Calculated properties

r²SCAN gives 4H-SiC (P63mc) at a substitutional B doping level of 3.8×10²⁰/cm³ (0.781% of Si lattice sites) (periodic supercell, dopant charge state q = 0, h site next to 4 C, undoped r2SCAN cell parameters, site point group 3m, SOC not included) (remark: not checked against measurements; another form is close in energy, and other methods may prefer it) a band velocity relative to the undoped band's (corrected for the array's band folding, at the Fermi surface) of 1.02, a spectral weight kept by the unfolded band (at the Fermi surface) of 73 %, a share of the band on B (at the Fermi surface) of 1.3 % and a share of the band on the replaced atom before doping (at the Fermi surface) of 0.2 %.
LAK on r2SCAN+rVV10 geometries predicts that 2H-MoSe2 (P63/mmc) with 12.5% of the Mo atoms replaced by Re (2.0×10²¹ cm⁻³) (layered bulk, neutral dopants in a periodic supercell, undoped r2SCAN+rVV10 lattice parameters, without SOC) (remark: not checked against measurements; the band is ill-defined at some k-points) has a band velocity relative to the undoped band's (corrected for the array's band folding, at the Fermi surface) of 1.05, a spectral weight kept by the unfolded band (at the Fermi surface) of 90 %, a share of the band on Re (at the Fermi surface) of 18 % and a share of the band on the replaced atom before doping (at the Fermi surface) of 9.9 %.
TASK on r2SCAN geometries gives monoclinic β-Ga2O3 (C2/m) with 1.11% of the O atoms replaced by Cl (6.3×10²⁰ cm⁻³) (periodic array of neutral dopants, site beside 3 Ga (1 of them tetrahedral), at the undoped r2SCAN lattice, no spin-orbit coupling) (remark: not checked against measurements) a band velocity relative to the undoped band's (corrected for the array's band folding, at the Fermi surface) of 1, a spectral weight kept by the unfolded band (at the Fermi surface) of 98 %, a share of the band on Cl (at the Fermi surface) of 0.6 % and a share of the band on the replaced atom before doping (at the Fermi surface) of 0.5 %.
TASK on r2SCAN geometries predicts that hexagonal SiC (4H, P6₃mc) with 3.0×10²¹ Sb atoms/cm³ occupying 6.25% of the Si positions (ordered neutral k-site dopants, 4 C neighbors, undoped-host lattice (r2SCAN), site sym. 3m, w/o SOC) (remark: not checked against measurements; another form is close in energy, and other methods may prefer it) has a band velocity relative to the undoped band's (corrected for the array's band folding, at the Fermi surface) of 0.96, a spectral weight kept by the unfolded band (at the Fermi surface) of 90 %, a share of the band on Sb (at the Fermi surface) of 18 % and a share of the band on the replaced atom before doping (at the Fermi surface) of 4.1 %.
r2SCAN on r2SCAN+rVV10 geometries gives Cl-doped 2H-WS2 (P63/mmc) with 1% of S sites substituted (3.7×10²⁰ cm⁻³) (layered bulk, neutral dopants in a periodic supercell, undoped r2SCAN+rVV10 lattice parameters, without SOC) (remark: not checked against measurements; its carriers are neither clearly free nor bound) a band velocity relative to the undoped band's (corrected for the array's band folding, conduction band, at the level that one electron per dopant would reach) of 0.78, a spectral weight kept by the unfolded band (conduction band, at the level that one electron per dopant would reach) of 65 %, a share of the band on Cl (conduction band, at the level that one electron per dopant would reach) of 4.1 % and a share of the band on the replaced atom before doping (conduction band, at the level that one electron per dopant would reach) of 0.3 %.
TASK on r2SCAN geometries gives InGaZnO4:Se (R3m, 6.25% substitution on the O site, [Se] = 3.1×10²¹ cm⁻³) (crystal with Ga and Zn in separate layers, periodic array of neutral dopants, site beside 1 Ga and 3 Zn, at the undoped r2SCAN lattice, site symmetry 3m, no spin-orbit coupling) (remark: not checked against measurements; another form is close in energy, and other methods may prefer it) a band velocity relative to the undoped band's (corrected for the array's band folding, conduction band, at the level that one electron per dopant would reach) of 0.99, a spectral weight kept by the unfolded band (conduction band, at the level that one electron per dopant would reach) of 83 %, a share of the band on Se (conduction band, at the level that one electron per dopant would reach) of 2.3 % and a share of the band on the replaced atom before doping (conduction band, at the level that one electron per dopant would reach) of 2.4 %.
HSE06 on r2SCAN geometries gives heavily tin-doped SiGe (F-43m, 1.5×10²¹ dopant atoms/cm³ on 6.25% of the germanium sites) (ordered alloy, neutral dopants in a periodic supercell, undoped r2SCAN lattice parameters, without SOC) (remark: not checked against measurements) a band velocity relative to the undoped band's (corrected for the array's band folding, conduction band, at the level that one electron per dopant would reach) of 1, a spectral weight kept by the unfolded band (conduction band, at the level that one electron per dopant would reach) of 98 %, a share of the band on Sn (conduction band, at the level that one electron per dopant would reach) of 3.7 % and a share of the band on the replaced atom before doping (conduction band, at the level that one electron per dopant would reach) of 3.3 %.
TASK on r2SCAN geometries gives ZnO (space group P6_3mc) doped with 8.8×10²⁰ cm⁻³ of Ga replacing 2.08% of the Zn atoms (periodic dopants in the neutral charge state, lattice vectors of the r2SCAN-relaxed undoped host, spin-orbit effects omitted) (remark: not checked against measurements) a band velocity relative to the undoped band's (corrected for the array's band folding, at the Fermi surface) of 1, a spectral weight kept by the unfolded band (at the Fermi surface) of 99 %, a share of the band on Ga (at the Fermi surface) of 1.9 % and a share of the band on the replaced atom before doping (at the Fermi surface) of 1.0 %.